Calculations on the (10-12) surface plane of hexagonal close-packed ruthenium with DFT (r2SCAN) yield an E_vac − EF of 4.6 eV. When Ru (hcp, P63/mmc) is measured, the work function is 4.71 eV (298 K).
With DFT (r2SCAN), we obtain for the (1 1 1) surface plane of ScNi in Pm-3m, no. 221 (no spin) an E_vac − EF of 3.3 eV.
With DFT-PBE, we obtain for the (1 1 1) surface plane of C15 SrPd2 an E_vac − EF of 2.5 eV.
Calculations on the (1 1 0) surface plane of L12 YPd3 with DFT (r2SCAN) yield an E_vac − EF of 4.0 eV.
Calculations on the (0001) surface plane of Rb2AcSe2 in R-3m, no. 166 with r²SCAN+rVV10 yield an E_vac − EF of 2.8 eV.
Calculations on the (10-10) surface of ThTc2 in P63/mmc with DFT (r2SCAN) yield an E_vac − EF of 2.9 eV.
With DFT (r2SCAN), we obtain for the (2 1 1) surface plane of B2 ScCd an E_vac − EF of 3.6 eV.
Calculations on the (1 1 0) surface plane of B33 ZrPd with DFT (r2SCAN) yield an E_vac − EF of 4.2 eV.
With DFT (r2SCAN), we obtain for the (11-20) surface plane of delta-Pd2Al3 in P-3m1, no. 164 an E_vac − EF of 4.8 eV.
Calculations on the (1 0 1) surface plane of Ti2MoAl in I4/mmm, no. 139 with DFT (r2SCAN) yield an E_vac − EF of 4.0 eV.
Calculations on the (170) surface of WMoB in Cmcm with DFT (r2SCAN) yield an E_vac − EF of 4.8 eV.
With DFT (r2SCAN), we obtain for the (0 1 0) surface plane of Hf2Ti3Ni2Os3 in Immm, no. 71 (no spin) an E_vac − EF of 3.8 eV.
With r²SCAN+rVV10, we obtain for the (0 0 1) surface plane of YCBr in C2/m, no. 12 an E_vac − EF of 4.5 eV.
With DFT (r2SCAN), we obtain for the (0001) surface plane of ZrPd3Cd2 in P-3m1, no. 164 an E_vac − EF of 4.2 eV.
Calculations on the (1 0 0) surface plane of VRe3 in Pm-3n, no. 223 with DFT (r2SCAN) yield an E_vac − EF of 4.6 eV.
With DFT (r2SCAN), we obtain for the (1 3 1) surface plane of ScMgAl in Cmmm, no. 65 an E_vac − EF of 3.7 eV.
Calculations on the (1 0 0) surface plane of LaZn2Al2 in I4/mmm, no. 139 with DFT (r2SCAN) yield an E_vac − EF of 3.9 eV.
With DFT (r2SCAN), we obtain for the (112) surface of CeRu2B2C in I4/mmm an E_vac − EF of 4.0 eV.
Calculations on the (101) surface of TaIr in P4/mmm with DFT (r2SCAN) yield an E_vac − EF of 4.4 eV.
With DFT (r2SCAN), we obtain for the (1 0 3) surface plane of V2Al in I4/mmm, no. 139 an E_vac − EF of 4.4 eV.
With r²SCAN+rVV10, we obtain for the (3 1 1) surface plane of HfTc2Sb in Fm-3m, no. 225 an E_vac − EF of 4.0 eV.
Calculations on the (1 0 1) surface plane of NbOsIr2 in P4/mmm, no. 123 with DFT (r2SCAN) yield an E_vac − EF of 4.5 eV.
Calculations on the (0 0 1) surface plane of TaVSi in P4/nmm, no. 129 with DFT (r2SCAN) yield an E_vac − EF of 3.8 eV.
With DFT (r2SCAN), we obtain for the (0 1 0) surface plane of CuGe2P3 in Cc, no. 9 an E_vac − EF of 4.9 eV.